{"formula": "one Se atom on free-standing graphene with a divacancy whose 4 rim atoms each carry one H", "xc": "r²SCAN+rVV10", "remark": "not checked against measurements", "further energy gain over its best ordinary site (at a site where it displaces an atom of the sheet, at coarser settings) [eV]": 0.23}
{"formula": "one C guest atom on free-standing monolayer h-BN containing a four-atom pore (one N site and its three neighbours) whose 6 rim atoms each bear one H", "xc": "r²SCAN+rVV10", "remark": "not checked against measurements", "further energy gain over its best ordinary site (at a site where it displaces an atom of the sheet, at coarser settings) [eV]": 1.39}